Simulation summary

| compound | case | functional | highest zone-centre vibration of the computed cell [cm⁻¹] |
|---|---|---|---|
| Al₃GaN₄ | two-dimensional (2D) nanosheet | PET-OMat-S (machine-learned potential) | 868.1 |